Calculated properties

* Si3SbAs2 (C2/m): r²SCAN+D4 ρ_calc 3.93 g/cc, formation energy ΔE_cp relative to the most competing phases 60 meV/atom
* IrAuGa (P4mm): r2SCAN ρ_calc 16.68 g/cc, formation energy ΔE_cp relative to the most competing phases 139 meV/atom, atomization energy per atom 4.62 eV/atom, total density of states (TDOS) at E_F 0.31 per eV per atom
* calcium molybdenum oxide Ca3Mo2O9 (Pnma, orthorhombic): r2SCAN ρ_calc 2.97 g/cc, formation energy ΔE_cp relative to the most competing phases 86 meV/atom, atomization energy per atom 5.81 eV/atom
* Ga16Cu16TeSe16S15 (P2, monoclinic): r²SCANh ρ_calc 5.10 g/cc, formation energy ΔE_cp relative to the most competing phases 9 meV/atom
* BiMg2Te2 (P-3m1): r²SCAN+rVV10 ρ_calc 5.03 g/cc, formation energy ΔE_cp relative to the most competing phases 86 meV/atom, atomization energy per atom 2.96 eV/atom
* Al2BeSiO6 (Pna2_1, orthorhombic): r2SCAN ρ_calc 3.85 g/cc, atomization energy per atom 6.39 eV/atom
* iron nickel silicide FeNiSi (Pnma, orthorhombic): r2SCAN ρ_calc 7.10 g/cc, formation energy ΔE_cp relative to the most competing phases 113 meV/atom, atomization energy per atom 4.94 eV/atom, total density of states (TDOS) at E_F 0.49 per eV per atom
* AlMg7SbTe7 (Pmm2, orthorhombic): r²SCAN+rVV10 ρ_calc 3.83 g/cc, formation energy ΔE_cp relative to the most competing phases 30 meV/atom, atomization energy per atom 3.20 eV/atom
* Rh2NbGa (Fm-3m): r2SCAN ρ_calc 10.23 g/cc, formation energy ΔE_cp relative to the most competing phases 130 meV/atom, atomization energy per atom 5.60 eV/atom, total density of states (TDOS) at E_F 0.89 per eV per atom
* alpha-WNbLiO6: r2SCAN ρ_calc 6.20 g/cc, formation energy ΔE_cp relative to the most competing phases 4 meV/atom, atomization energy per atom 6.25 eV/atom
* PbZnAlF7 (C2/c): r2SCAN ρ_calc 6.07 g/cc, formation energy ΔE_cp relative to the most competing phases 19 meV/atom, atomization energy per atom 4.49 eV/atom
* Fe2VAl intermetallic (I4/mmm, tetragonal): r2SCAN ρ_calc 6.95 g/cc, formation energy ΔE_cp relative to the most competing phases 29 meV/atom, atomization energy per atom 4.63 eV/atom